Simulation summary

Q: What does HSE06 + one-dimensional multiphonon theory give for silver substituting for aluminum (Ag_Al) in alpha-Al2O3 in R-3c, #167 (net spin 2 μB at charge 0 and 1 μB at charge -1) (remark: the carrier changes its orbital on the way; other routes probably dominate; depends on where the coupling is taken; such values missed their lab check badly, and real capture can be far faster)?
A: The σ_p (direct multiphonon, 300 K, q = -1) is 1e-22 cm², the σ_p (direct multiphonon, 150 K, q = -1) is 6.2e-23 cm², the σ_p (direct multiphonon, 450 K, q = -1) is 3.2e-22 cm², the hole capture coefficient C_p at 300 K by direct multiphonon capture, initial charge state -1 is 8.2e-16 cm³/s and the activation energy of the hole capture cross section near 300 K for charge state -1 is 0.05 eV.

Task: estimate the G0W0@ωB97X-D3(BJ)//ωB97X-D3(BJ) result for gaseous GaH2(SiMe3) (name: dihydrido(trimethylsilyl)gallium) (remark: not checked against measurements).
Answer: binding energy of occupied level 2, counted from the highest, with levels of like energy grouped 10.6 eV, binding energy of occupied level 3, counted from the highest, with levels of like energy grouped 11.1 eV, binding energy of occupied level 4, counted from the highest, with levels of like energy grouped 13.8 eV, binding energy of occupied level 5, counted from the highest, with levels of like energy grouped 14.2 eV, binding energy of occupied level 6, counted from the highest, with levels of like energy grouped 14.4 eV and binding energy of occupied level 7, counted from the highest, with levels of like energy grouped 14.8 eV